Simulation summary

InRu3Sc4 (P4/mmm, #123), neutral vacant indium site, 32-atom supercell by DFT-r2SCAN → density of states N(E) averaged over approximately E_F ± 0.4 eV 0.545 states/eV per atom
Zr5Ti4Ir4 (I4/m) by DFT (LDA) → density of states N(E) averaged over approximately E_F ± 0.4 eV 1.048 states/eV per atom
B20 AlPt (P213, #198), copper dopant on a platinum site, 1 out of 16 by r2SCAN+SOC → density of states N(E) averaged over approximately E_F ± 0.4 eV 0.117 states/eV per atom
Ni4Pd3IrSi8 (Cm, #8), neutral vacant nickel site (site 2 of 3), 32-atom supercell by DFT-PBEsol → density of states N(E) averaged over approximately E_F ± 0.4 eV 0.308 states/eV per atom
AlAg3Au4 (P4/mmm, #123), neutral aluminum-on-gold antisite defect (12-fold site), 32-atom supercell by optB88-vdW → density of states N(E) averaged over approximately E_F ± 0.4 eV 0.273 states/eV per atom
Al6Ga2Ru (P31m, #157), neutral vacant gallium site, 27-atom supercell by DFT-PBEsol → density of states N(E) averaged over approximately E_F ± 0.4 eV 0.363 states/eV per atom
Al6Cu3Sr2 (P31m, #157), neutral nitrogen interstitial, 33-atom supercell by DFT (LDA) → density of states N(E) averaged over approximately E_F ± 0.4 eV 0.436 states/eV per atom
MoTa2ZrC3 (Cm, #8) by DFT-r2SCAN → density of states N(E) averaged over approximately E_F ± 0.4 eV 0.268 states/eV per atom